Simulation summary

1. La3RuIn [P21/m]: r²SCAN number of electrons in occupied 5d states per La atom 2.1, occupied La 5d band centre relative to E_F -1.70 eV, number of electrons in occupied 4f states per La atom 0.2, occupied La 4f band centre relative to E_F -1.65 eV, number of electrons in occupied 4d states per Ru atom 7.3, occupied Ru 4d band centre relative to E_F -2.33 eV
2. Ba3Pd4Sn2 [C2/m], 119Sn Mössbauer spectrum: r²SCAN δ(Sn) relative to CaSnO3 or SnO2 1.76 mm/s, Mössbauer quadrupole splitting of tin -0.35 mm/s, zz component of the Sn electric-field-gradient tensor in its principal axis system 4.27 ×10²¹ V/m², asymmetry parameter η of the Sn EFG tensor 0.12
3. VPd4Cu [Pmmm]: r²SCAN d ln M/d ln V 2.56, inverse volume compressibility 176 GPa
4. cubic AlCoHfRh [F-43m]: r²SCAN imaginary part of the interband dielectric function at 3 eV 14, imaginary part of the interband dielectric function at 5 eV 13